Simulation summary

PET-MAD-S 1.6 (machine-learned potential) predicts that HgInAu5AgMg4 in P2/m has a ΔEf of -0.41 eV atom⁻¹.
GGA-PBEsol gives Mo6Ag intermetallic in Fmmm a ΔEf of 0.13 eV atom⁻¹.
DFT-LDA gives LiSrBi intermetallic in Pnma (remark: doubtful: it includes the strain energy of another functional's geometry) a ΔEf of -0.92 eV atom⁻¹.
r²SCAN gives Sb3AsSe8 in Cm (remark: doubtful: it includes the strain energy of another functional's geometry) a ΔEf of -0.19 eV atom⁻¹.